According to mBJ, Ag2GeSe4Sr (No. 23) has a computed mBJ band gap of 0.64 eV.

At the mBJ level, CdCs2GeTe4 (No. 121) shows a computed mBJ band gap of 1.31 eV.